r2SCAN predicts that interstitial N in Y2Ru2O7 (Fd-3m) has a binding energy of one added N atom of -3.00 eV, a volume that one added N atom takes up of 11.1 Å³ and a change of the cell's net moment with one N atom added of 1.02 μB.
r2SCAN predicts that N(i) in BaCu8P4 (No. 87) has a binding energy of one added N atom of -1.28 eV, a volume that one added N atom takes up of 10.6 Å³ and a change of the cell's net moment with one N atom added of 0.00 μB.
r2SCAN gives interstitial N in Ni5Ge3 (C2/c) a binding energy of one added N atom of -1.90 eV, a volume that one added N atom takes up of 10.5 Å³ and a change of the cell's net moment with one N atom added of 0.00 μB.
r2SCAN predicts that N(i) in dmitryivanovite (CaAl2O4) (remark: with one O atom pushed out of its site) has a binding energy of one added N atom of -4.12 eV and a volume that one added N atom takes up of 7.8 Å³.
r2SCAN predicts that N(i) in Pt3Ag2 (No. 166) has a binding energy of one added N atom of -1.59 eV, a volume that one added N atom takes up of 12.3 Å³ and a change of the cell's net moment with one N atom added of 0.00 μB.
r2SCAN predicts that interstitial N in HfTaN (P4/nmm) has a binding energy of one added N atom of 2.05 eV, a volume that one added N atom takes up of 3.7 Å³ and a change of the cell's net moment with one N atom added of 0.00 μB.
r2SCAN gives interstitial N in Sr2CuAl7 (P-4m2) a binding energy of one added N atom of 1.25 eV, a volume that one added N atom takes up of 9.0 Å³ and a change of the cell's net moment with one N atom added of 0.00 μB.
r2SCAN predicts that N(i) in CaGdO2 (No. 166) (remark: with one O atom pushed out of its site, with the framework broken) has a binding energy of one added N atom of 1.70 eV.
r2SCAN predicts that N(i) in MgZr3O (No. 63) has a binding energy of one added N atom of 3.15 eV, a volume that one added N atom takes up of 0.2 Å³ and a change of the cell's net moment with one N atom added of 0.00 μB.
r2SCAN gives interstitial N in YB4 (P4/mbm) a binding energy of one added N atom of -0.77 eV, a volume that one added N atom takes up of 8.5 Å³ and a change of the cell's net moment with one N atom added of 0.00 μB.
r2SCAN gives interstitial N in Y5Si3 (P63/mcm) a binding energy of one added N atom of 3.61 eV, a volume that one added N atom takes up of -3.3 Å³ and a change of the cell's net moment with one N atom added of 0.00 μB.
r2SCAN predicts that interstitial N in Fe3AlSi2 (P4/mmm) has a binding energy of one added N atom of -0.56 eV, a volume that one added N atom takes up of 8.0 Å³ and a change of the cell's net moment with one N atom added of 0.00 μB.
r2SCAN predicts that N(i) in TiNb3Sn2C2 (No. 156) has a binding energy of one added N atom of -0.33 eV, a volume that one added N atom takes up of 12.1 Å³ and a change of the cell's net moment with one N atom added of 0.00 μB.
r2SCAN predicts that N(i) in Pt3Sn2Sb4 (No. 6) has a binding energy of one added N atom of -2.65 eV, a volume that one added N atom takes up of 11.0 Å³ and a change of the cell's net moment with one N atom added of 0.00 μB.
r2SCAN gives N(i) in NdNi6Ge4 (No. 187) (remark: 4f moments left out) a binding energy of one added N atom of -1.56 eV, a volume that one added N atom takes up of 8.0 Å³ and a change of the cell's net moment with one N atom added of 0.00 μB.
PBEsol gives N(i) in Ti3Nb2B6 (No. 65) a binding energy of one added N atom of 0.93 eV, a volume that one added N atom takes up of 5.7 Å³ and a change of the cell's net moment with one N atom added of 0.00 μB.
r2SCAN gives N(i) in CoNi3Si4 (No. 11) a binding energy of one added N atom of -1.66 eV, a volume that one added N atom takes up of 8.5 Å³ and a change of the cell's net moment with one N atom added of 0.00 μB.
r2SCAN predicts that N(i) in HfAs2 (No. 62) (remark: in a cell of 24 atoms) has a binding energy of one added N atom of -1.52 eV and a volume that one added N atom takes up of 12.8 Å³.
r2SCAN gives N(i) in NiAs-type AlP a binding energy of one added N atom of -0.15 eV, a volume that one added N atom takes up of 8.9 Å³ and a change of the cell's net moment with one N atom added of 0.00 μB.
r2SCAN predicts that N(i) in ordered NiGe0.125Si0.875 (No. 2) has a binding energy of one added N atom of -1.71 eV, a volume that one added N atom takes up of 8.7 Å³ and a change of the cell's net moment with one N atom added of 0.00 μB.
r2SCAN gives N(i) in TaNbC (No. 156) a binding energy of one added N atom of 1.74 eV, a volume that one added N atom takes up of 1.9 Å³ and a change of the cell's net moment with one N atom added of 0.00 μB.
BEEF-vdW predicts that N(i) in TaW (No. 227) (remark: sensitive to the k-mesh) has a binding energy of one added N atom of 0.82 eV.
r²SCAN+rVV10 predicts that N(i) in NaPrSe2 (No. 166) (remark: 4f moments left out) has a binding energy of one added N atom of -2.35 eV, a volume that one added N atom takes up of 7.2 Å³ and a change of the cell's net moment with one N atom added of 1 μB.
r2SCAN predicts that N(i) in FeCo10B3 (No. 225) has a binding energy of one added N atom of -0.90 eV, a volume that one added N atom takes up of 5.0 Å³ and a change of the cell's net moment with one N atom added of -1.02 μB.
r2SCAN gives N(i) in Ti3SiN (No. 63) a binding energy of one added N atom of 0.70 eV, a volume that one added N atom takes up of 5.6 Å³ and a change of the cell's net moment with one N atom added of 0.00 μB.
r2SCAN gives N(i) in ErNi4In (No. 216) (remark: 4f moments left out) a binding energy of one added N atom of -0.47 eV, a volume that one added N atom takes up of 14.4 Å³ and a change of the cell's net moment with one N atom added of 0.00 μB.
r2SCAN predicts that interstitial N in Co2MnSn (Fm-3m) has a binding energy of one added N atom of -1.25 eV, a volume that one added N atom takes up of 13.2 Å³ and a change of the cell's net moment with one N atom added of 1.66 μB.
r2SCAN predicts that N(i) in Sc8C4N (No. 166) has a binding energy of one added N atom of 3.81 eV, a volume that one added N atom takes up of -3.8 Å³ and a change of the cell's net moment with one N atom added of 0.81 μB.
r2SCAN gives N(i) in Y4Si3 (No. 220) a binding energy of one added N atom of 1.01 eV, a volume that one added N atom takes up of 5.7 Å³ and a change of the cell's net moment with one N atom added of 0.00 μB.
r2SCAN predicts that N(i) in ZrNbNi6 (No. 187) has a binding energy of one added N atom of 0.54 eV, a volume that one added N atom takes up of 7.3 Å³ and a change of the cell's net moment with one N atom added of 0.00 μB.
r2SCAN gives interstitial N in GeSiS4 (I-4) (remark: with the framework broken) a binding energy of one added N atom of -2.09 eV.
r2SCAN predicts that N(i) in Zr4N5 (No. 12) has a binding energy of one added N atom of -1.05 eV, a volume that one added N atom takes up of 4.4 Å³ and a change of the cell's net moment with one N atom added of 0.00 μB.